Tl<sub>2</sub>Re<sub>3</sub>Se<sub>6</sub> (space group C2/c); r2SCAN+rVV10; E<sub>f</sub> -0.5 eV atom⁻¹
NbSn (space group Cmcm); r2SCAN; E<sub>f</sub> 0.1 eV atom⁻¹
SrSmCoO4 (space group I4mm); r2SCAN+U (remark: 4f levels left out); calculated direct gap E<sub>g</sub>^dir 1.86 eV
ZrNb3N4 (space group P-6m2); r2SCAN; ρ 7.90 g/cm³; E<sub>hull</sub> (compound itself excluded from the hull) 136 meV/atom; cohesive energy 6.87 eV atom⁻¹; total DOS at the Fermi energy 0.42 per eV per atom
TbGaSn<sub>2</sub>O<sub>7</sub> (space group P2<sub>1</sub>/c); r2SCAN+rVV10; E<sub>f</sub> -2.3 eV atom⁻¹
Mg<sub>3</sub>TiO<sub>2</sub>(BO<sub>3</sub>)<sub>2</sub> (space group P2<sub>1</sub>/m); r2SCAN; shear modulus of elasticity 51 GPa; Young's modulus (Y) 135 GPa
AgGaTeS (space group Cc), vanadium substituting for Ga; r2SCAN+rVV10, against HSE06's band edges; defect donor level below the conduction band edge 1.40 eV; acceptor ionization energy 1.41 eV; deepest defect level measured from the nearest band edge 0.23 eV; photon energy ħω_max at the maximum of the defect emission band 1.27 eV; classical barrier for nonradiative carrier capture 3.20 eV
zinc-blende MgSe, (110) slab; HSE06, as a correction to r2SCAN+rVV10; IP_HSE06 6.89 eV; depth of the HSE06 conduction band minimum below the vacuum level 3.22 eV